crystal & space group & theory & volume [Å³/atom] \\
\hline
chalcopyrite-type BeSiP2 & - & r2SCAN+rVV10 & 16.6 \\
strontium lanthanum gallate (SrLaGaO4) & I4mm, no. 107 & HSE06 & 13.2 \\